Calculated properties

* α-alumina (R-3c), N_{O}–Zr_{Al} center, charge +1, spin 1/2, about C1 symmetry, nucleus: Zr with 5 O at 1.97 to 2.17 Å and 1 N at 2.18 Å, part of the defect, 2.18 Å from the atom with the most spin: r2SCAN on HSE06 geometries (remark: the isotropic part is numerically unsure by about 3 MHz; the isotropic part lacks core polarization; in a test radical the isotropic part was over 25% off the all-electron value) isotropic ⁹¹Zr hyperfine coupling a -39.7 MHz